Q: What does HSE06 on r2SCAN+rVV10 geometries give for P42/nmc-phase HfO2 whose cation sites are 12.5% Tb and whose O sites are 3.12% vacant, the vacancies compensating the dopant (stress-free, one quasi-random Hf28Tb4O62 cell) (remark: not checked against measurements; the tetragonal cell is distorted, and is tetragonal only on average; 4f levels left out)?
A: The highest filled level relative to the polar Pca21 phase's (aligned at the anions) is 0.03 eV and the lowest empty level relative to the polar Pca21 phase's (aligned at the anions) is 0.62 eV.

Q: What does HSE06 on r2SCAN+rVV10 geometries give for nonpolar orthorhombic Pbcn Hf0.5Zr0.5O2 co-doped with 3.12% Sc on the cation sublattice and 1.56% H on the anion sublattice (stress-free, one quasi-random Zr16Hf15ScO63H cell) (remark: not checked against measurements)?
A: The highest filled level relative to the polar Pca21 phase's (aligned at the anions) is -0.29 eV and the lowest empty level relative to the polar Pca21 phase's (aligned at the anions) is 0.10 eV.

Q: What does HSE06 on r2SCAN+rVV10 geometries give for tetragonal P42/nmc HfO2 with La substituting 3.12% of the cation sites and H substituting 1.56% of the anion sites (stress-free, one quasi-random Hf31LaO63H cell) (remark: not checked against measurements)?
A: The highest filled level relative to the polar Pca21 phase's (aligned at the anions) is 0.10 eV and the lowest empty level relative to the polar Pca21 phase's (aligned at the anions) is 0.26 eV.

Q: What does HSE06 on r2SCAN+rVV10 geometries give for antipolar orthorhombic (Pbca) ZrO2 with Al on 12.5% of the cation sites and compensating vacancies on 3.12% of the O sites, with the dopants filling adjacent cation planes in turn, normal to the polar phase's a axis (stress-free, Zr28Al4O62 cell) (remark: not checked against measurements; the polar phase is strongly distorted)?
A: The highest filled level relative to the polar Pca21 phase's (aligned at the anions) is 0.11 eV and the lowest empty level relative to the polar Pca21 phase's (aligned at the anions) is -0.10 eV.